* amorphous indium-zinc oxide (5:1 In:Zn), In atom (bonded to 6 O; 3.94 Å from the defect) at an O vacancy holding one H (charge -1; as H on metal; the missing O was bonded to 4 In; nearest metals In at 2.0 Å, In at 2.2 Å, In at 2.3 Å, In at 2.4 Å and Zn at 3.3 Å): HSE06 on r2SCAN geometries (remark: such values missed their lab check, which had only other elements; a learned potential made the glass; it may ionize in a larger cell; metals trap two of the electrons, and in HSE06 such forms are almost never as stable as charge +1) ¹¹⁵In C_Q 204 MHz
* amorphous indium gallium zinc oxide with an atomic ratio of In:Ga:Zn = 3:1:1, In atom (with a share of the trapped electrons; neighbours O at 2.11, 2.16, 2.16 and 2.20 Å; nearest metal Zn at 2.58 Å; 2.67 Å from the defect) at interstitial H (charge -1; as a hydroxyl; nearest metals Ga at 2.5 Å, In at 2.6 Å, In at 2.7 Å, Zn at 2.8 Å and In at 2.8 Å): LAK on r2SCAN geometries (remark: such values missed their lab check, which had only other elements; a learned potential made the glass; it may ionize in a larger cell; metals trap two of the electrons, and in HSE06 such forms are almost never as stable as charge +1; the sign means little, as η is near 1) ¹¹⁵In C_Q -171 MHz, electric field gradient asymmetry parameter 0.98